Computed values

Q: What does PBE+D3(BJ) give for Mo1 Se4 W1 [Pmma, No. 51]?
A: The formation energy from the elements is -0.62 eV per atom.

Q: What does PBE give for a 2D slab of Cd1 Mo1 O6 Te1 [P-42_1m, No. 113] (1 monolayer) (remark: doubtful: it includes the strain energy of another functional's geometry)?
A: The formation energy from the elements is -1.37 eV per atom.

Task: estimate the PBE+SOC result for Cl1 I3 K4 [Pm-3m, No. 221].
Answer: formation energy from the elements -1.82 eV per atom

Task: estimate the PBE+D3(BJ) result for MnZnPCl [R3m] (remark: not the ground state).
Answer: formation energy from the elements -0.33 eV per atom